When the reaction Si-O + NH3 → Si-NH2 + H-O of one molecule with one Si-O bond in organosilicate glass (SiCOH) with CH3/Si = 2/3 (Si27C18O45H54 model) (at one 1.63 Å bond picked as typical, with the attacked Si bonded to 3 O and 1 C, and the leaving O to 2 Si at an angle of 148° to the bond, before the molecule comes) is calculated with r2SCAN+rVV10 (remark: the glass is a bond-switching model), the q_Bader(attacked Si) is 3.17 e and the net Bader charge on the departing O is -1.64 e.
When the reaction Si-C + CH3OH → Si-OCH3 + H-C of one molecule with one Si-C bond in a-SiCN:H with 39 at.% H (modeled as Si36N22C28H54) (after reaction at a single typical site (originally: bond length 1.89 Å, attacked Si with 3 N and 1 C neighbors, departing C with 2 H and 2 Si at 107°, 110° and 115° to the bond)) is calculated with r2SCAN+rVV10 (remark: the glass is a bond-switching model), the q_Bader(attacked Si) is 3.12 e, the net Bader charge on the departing C is -0.64 e, the partial charge (Bader) on the molecule's O is -1.40 e and the net Bader charge on the transferring H is 0.02 e.
We ran r2SCAN+rVV10 on the reaction Si-CH3 + H2O → Si-OH + CH4 of one molecule with one Si-CH3 bond in organosilica glass (SiCOH) with equimolar CH3 and Si (model composition Si22C22O33H66) (activated complex formed at one 1.84 Å bond taken as typical, where the attacked silicon bonds to 3 O and 1 C and the departing carbon to 3 H and 1 Si, making angles of 111°, 111° and 111° with the bond) (remark: the glass is a bond-switching model) and found that its q_Bader(attacked Si) is 3.20 e, its net Bader charge on the departing C is -0.65 e, its partial charge (Bader) on the molecule's O is -1.39 e and its net Bader charge on the transferring H is 0.54 e.
We ran r2SCAN+rVV10 on the reaction Si-CH3 + H2 → Si-H + CH4 of one molecule with one Si-CH3 bond in amorphous hydrogenated silicon carbide (a-SiC:H) containing 42 at.% hydrogen (Si40C44H60 model) (at one 1.86 Å bond picked as typical, with the attacked Si bonded to 4 C, and the leaving C to 3 H and 1 Si at angles of 107°, 113° and 114° to the bond, before the molecule comes) (remark: the glass is a bond-switching model) and found that its q_Bader(attacked Si) is 2.75 e and its net Bader charge on the departing C is -0.76 e.
We ran r2SCAN+rVV10 on the reaction Si-N + NH3 → Si-NH2 + H-N of one molecule with one Si-N bond in a-Si2N2O (at one 1.69 Å bond picked as typical, with the attacked Si bonded to 1 O and 3 N, and the leaving N to 3 Si at angles of 90° and 156° to the bond, at the transition state) (remark: a learned potential made the glass; the attacked bond doesn't fully break; a higher saddle may lie on the way) and found that its q_Bader(attacked Si) is 3.13 e, its net Bader charge on the departing N is -2.14 e, its partial charge (Bader) on the molecule's N is -1.57 e and its net Bader charge on the transferring H is 0.50 e.
When the reaction Si-O + HCl → Si-Cl + H-O of one molecule with one Si-O bond in fluorinated silica glass (SiOF) at 7 at.% F (simulated as Si36F8O68) (at one 1.59 Å bond picked as typical, with the attacked Si bonded to 1 F and 3 O, and the leaving O to 2 Si at an angle of 153° to the bond, before the molecule comes) is calculated with r2SCAN+rVV10 (remark: the glass is a bond-switching model), the q_Bader(attacked Si) is 3.28 e and the net Bader charge on the departing O is -1.64 e.
We ran r2SCAN+rVV10 on the reaction Si-N + NH3 → Si-NH2 + H-N of one molecule with one Si-N bond in a-Si3N4 (one site picked for a low TS (d(Si–N) = 1.8 Å, CN(attacked Si) = 4 N, CN(leaving N) = 3 Si, ∠Si–N–Si = 114° and 115° to the bond), product) (remark: a learned potential made the glass; other bonds change too; the attacked bond doesn't fully break) and found that its q_Bader(attacked Si) is 3.06 e, its net Bader charge on the departing N is -2.02 e, its partial charge (Bader) on the molecule's N is -1.70 e and its net Bader charge on the transferring H is 0.46 e.
When the reaction Si-N + H2S → Si-SH + H-N of one molecule with one Si-N bond in SiN:H (amorphous, H content 20 at.%, model Si44N62H26) (at one 1.79 Å bond picked for a low transition state, for a low product and as typical, with the attacked Si bonded to 1 H and 3 N, and the leaving N to 1 H and 2 Si at angles of 109° and 136° to the bond, before the molecule comes) is calculated with r2SCAN+rVV10 (remark: the glass is a bond-switching model), the q_Bader(attacked Si) is 3.00 e and the net Bader charge on the departing N is -1.95 e.
When the reaction Si-O + H2O → Si-OH + H-O of one molecule with one Si-O bond in a-SiO2 (post-reaction structure for a 1.63 Å scissile bond chosen as representative, where the attacked silicon had 4 O ligands and the leaving oxygen bound 2 Si at 126° to the bond) is calculated with r2SCAN+rVV10 (remark: a learned potential made the glass), the q_Bader(attacked Si) is 3.26 e, the net Bader charge on the departing O is -1.49 e, the partial charge (Bader) on the molecule's O is -1.47 e and the net Bader charge on the transferring H is 0.68 e.
We ran r2SCAN+rVV10 on the reaction Si-O + H2 → Si-H + H-O of one molecule with one Si-O bond in organosilicate glass (SiCOH) with CH2 as a quarter of its bridges (modelled as Si32C16O48H32) (at one 1.63 Å bond picked for a low transition state, with the attacked Si bonded to 3 O and 1 C, and the leaving O to 2 Si at an angle of 138° to the bond, before the molecule comes) (remark: the glass is a bond-switching model) and found that its q_Bader(attacked Si) is 3.14 e and its net Bader charge on the departing O is -1.64 e.
We ran r2SCAN+rVV10 on the reaction Si-O + H2 → Si-H + H-O of one molecule with one Si-O bond in a-SiOCN (11 at.% H, Si40O40N18C10H14 supercell) (at one 1.66 Å bond picked for a low product, with the attacked Si bonded to 2 O, 1 N and 1 C, and the leaving O to 2 Si at an angle of 172° to the bond, before the molecule comes) (remark: the glass is a bond-switching model) and found that its q_Bader(attacked Si) is 3.09 e and its net Bader charge on the departing O is -1.64 e.